First-principles data

LuAlO3 (Imma) by DFT-r2SCAN => electronic permittivity by r2SCAN 3.90